Ag2TaSbO6 (R-3) | DFT (PBE) (remark: doubtful: the cell and its end members may not have kept one structure) | mixing enthalpy with respect to R-3c AgTaO3 and R-3c AgSbO3: -4.764 meV per atom